Compound	Space group	System	Theory	Density of states N(E) averaged over approximately E_F ± 0.4 eV [states/eV per atom]
Y₂NbIr₃ intermetallic	P6₃/mmc	hafnium on the niobium site, 1 in 6	DFT (PBEsol)	0.658